Computed values

crystal; system; method; remark; result
splitting of adsorbed Ta(CH3)2(NH3)Cl2 into adsorbed Ta(CH3)2(NH2)Cl2 and one hydrogen adatom on the nitrogen-terminated (10-11) plane of epsilon-phase TaN; -; r2SCAN+rVV10//rev-vdW-DF2; this method puts whole depositions too far uphill; ΔrE for separately adsorbed species -1.17 eV
the reaction cod* → cyclo[CH2CH2CHCHCH2CHCHCH]* + H* on Rh(211); cod: 1,5-cyclooctadiene; RPBE//rev-vdW-DF2; not checked against measurements; ΔrE for separately adsorbed species -0.14 eV
surface step BH2OC(CF3)(CHC(CF3)(O))* → BHOC(CF3)(CHC(CF3)(O))* + H* on the Ru(0001) surface; -; r2SCAN+rVV10//rev-vdW-DF2; not checked against measurements; ΔrE for separately adsorbed species -0.26 eV
dissociation of adsorbed SiIOH into adsorbed OH and SiI on Si-terminated hexagonal MoSi2(10-11); -; optB88-vdW//rev-vdW-DF2; not checked against measurements; ΔrE for separately adsorbed species -0.30 eV
the reaction CCHCHCHC* → CHCHC* + CHC* on Si-terminated TaSi2(10-12); -; RPBE//rev-vdW-DF2; "not checked against measurements; the surface itself rearranges"; ΔrE for separately adsorbed species -0.63 eV
clean tungsten (110) surface; reaction Mo(C6H6)2 → C12H11Mo* + H* (by C-H scission), 1.13 nm² of surface per supercell; RPBE//r2SCAN+rVV10; "not checked against measurements; a structure isn't fully relaxed"; reaction energy before product desorption, relative to the separated reactants, with the surface annealed -1.54 eV
reaction TiCl* → Ti* + Cl* on Si-terminated C54-TiSi2(111) precovered with 8.8 Si per nm²; slab area 1.36 × 10⁻¹⁴ cm² per cell; optB88-vdW//rev-vdW-DF2; this method puts whole depositions too far uphill; ΔrE for separately adsorbed species 0.90 eV
hydrogenated amorphous silicon nitride (SiN:H) with 20% H (modelled as Si44N62H26); reaction Si-H + NH3 → Si-NH2 + H2 of one molecule with one Si-H bond, at one 1.46 Å bond picked as typical, with the attacked Si bonded to 1 H and 3 N, and the leaving H to 1 Si; rev-vdW-DF2 on r2SCAN+rVV10 geometries; "the same calculation in r2SCAN+rVV10 missed its lab check on reaction energies; the glass is a bond-switching model"; energy of reaction (referenced to the free gas and pristine glass, with the byproduct desorbed to the gas phase, negative when favorable) -0.37 eV